formula & symmetry & case & method & remark & result \\
\hline
Ba2O & No. 129 & (100) surface, 12.6 Å slab & HSE06 hybrid DFT & doubtful: it includes the strain energy of another functional's geometry & surface energy σ 0.26 J m⁻² \\
Cs2AgPbBr5Cl & No. 107 & - & GGA-PBEsol & - & formation energy -1.26 eV/atom \\
Cs3ReO4 & No. 44 & Cr replacing Re, 1/4 substitution & GGA-PBEsol & - & calculated HOMO-LUMO gap 0.000 eV \\
Ba2HgAsSb & No. 11 & (100) surface, 15.3 Å slab & HSE12s & - & calculated band-gap energy 0.82 eV \\
Mg6Ir2Ag & No. 164 & (10-10) surface, 7.9 Å slab & HSE12s & doubtful & average DOS within approximately ±0.2 eV of the Fermi level 0.326 states/eV per atom \\
Hf2TaSe6 & R-3 & sheet, 4 layers & HSE06+D3(BJ) & - & calculated band-gap energy 0.00 eV \\
TiNbNi & Ima2 & - & HSE06 hybrid DFT & - & calculated band-gap energy 0.00 eV \\
Sn5Ge2Si5 & No. 156 & Al replacing Si (site 5 of 5), 1/15 substitution & GGA-PBEsol & - & substitutional energy -0.32 eV \\
hafnium disulfide & No. 166 & two-dimensional crystal, 3 ML & rVV10 & - & mh* (harmonic average over directions) 0.281 m_e \\
Nb3TeCl7 & No. 164 & two-dimensional crystal, 1 monolayer & r2SCAN+D3(BJ) & - & average nearest-neighbor distance 2.501 Å; vertical height h between the lowest and highest atoms 3.710 Å; lattice parameter a 6.900 Å \\
InGa3As3Sb & No. 156 & Ge replacing As (next to 3 Ga and 1 In), 1/12 substitution & r2SCAN meta-GGA & - & lattice parameter a 4.142 Å; lattice parameter c 13.81 Å; average distance from the impurity site to the 4 nearest atoms 2.483 Å; relative change in mean atomic volume -0.456 % \\
Ba2MgAu & No. 123 & - & r2SCAN+SOC & - & formation energy -0.39 eV/atom \\